Calculations on the 8-formula-unit SrHfO3 perovskite supercell with 1 Cd substituted for Sr (P-4m2 symmetry, under stress-free conditions) with DD-PBE0 on r2SCAN+rVV10 geometries (remark: not checked against measurements) yield a calculated energy gap of 6.16 eV.

With HSE06 on r2SCAN+rVV10 geometries, we obtain for Pca2₁ Hf0.5Zr0.5O2 (polar-phase (101) in-plane lattice, ε∥ = +3%, this phase in its lowest-energy epitaxial orientation, single quasirandom Hf16Zr16O64 supercell) (remark: not checked against measurements) a calculated energy gap of 5.56 eV.

With r2SCAN+rVV10, we obtain for Pbca ZrO2 with 12.5% Al on the cation sublattice, charge-compensating vacancies on 3.12% of O sites and plane-by-plane dopant filling of adjacent cation planes perpendicular to the polar phase's b axis (no applied stress or strain, modeled with a Zr28Al4O62 cell) (remark: not checked against measurements) a calculated energy gap (counting any defect levels) of 4.04 eV.

With r2SCAN+rVV10, we obtain for zinc blende AlN with Be on 25% of the cation sites and Ti on 25% of the cation sites (stress-free, one quasi-random Al24Be12Ti12N48 cell) (remark: the same calculation in HSE06 missed its lab check) a calculated energy gap (counting any defect levels) of 2.02 eV.

With HSE06 on r2SCAN+rVV10 geometries, we obtain for (Sr, Si)-codoped w-GaN with Sr on 4.17% and Si on 4.17% of cation sites (zero external stress, single Ga44Sr2Si2N48 SQS cell, concerted ferroelectric switching via layered hexagonal geometry) a calculated energy gap (at the transition state) of 2.57 eV.

Calculations on polar orthorhombic (Pca21) ZrO2 with La on 6.25% of the cation sites and compensating vacancies on 1.56% of the O sites ((111) film at -2% biaxial strain, one quasi-random Zr30La2O63 cell, uniform polarization reversal with oxygen crossing the cation planes, through Pbcm) with HSE06 on r2SCAN+rVV10 geometries yield a calculated energy gap (at the transition state) of 4.79 eV.

With DFT-LDA, we obtain for a parallel bilayer of CdI2-type ZnBr2 on GaSe in AbbA BcA stacking (anion positions in capital letters, lowest plane first, strained to remove the lattice mismatch) (remark: not checked against measurements) a calculated energy gap of 2.02 eV.

With HSE06 on r2SCAN+rVV10 geometries, we obtain for Nd/Al co-doped CaTiO3 perovskite (3 Nd replacing Ca and 3 Al replacing Ti per 8 f.u.) (single SQS, zero stress, space group P1) (remark: not checked against measurements; 4f levels left out) a calculated energy gap of 3.74 eV.

With DFT (PBEsol), we obtain for non-polar orthorhombic (Pbcn) HfO2 with N on 3.12% of the anion sites and H on 3.12% of the anion sites (no applied stress or strain, modeled with a Hf32O60N2H2 cell) (remark: not checked against measurements) a calculated energy gap (counting any defect levels) of 3.91 eV.

With HSE06 on r2SCAN+rVV10 geometries, we obtain for monoclinic P21/c ZrO2 co-doped with Zn (6.25%) and W (6.25%) on the cation sublattice (no applied stress, one SQS realization with cell contents Zr28Zn2W2O64) (remark: not checked against measurements) a calculated energy gap (counting any defect levels) of 4.00 eV.

With optB86b-vdW, we obtain for a parallel heterobilayer of MgBr2 on HfSe2 with AbC AbC stacking (anion positions in capital letters, lowest plane first, strained to remove the lattice mismatch) (remark: not checked against measurements) a calculated energy gap of 0.60 eV.

With HSE06 on r2SCAN+rVV10 geometries, we obtain for polar orthorhombic (Pca21) Hf0.5Zr0.5O2 with Al on 3.12% of the cation sites and P on 3.12% of the cation sites (stress-free, one quasi-random Hf15Zr15AlPO64 cell) (remark: not checked against measurements) a calculated energy gap (counting any defect levels) of 5.49 eV.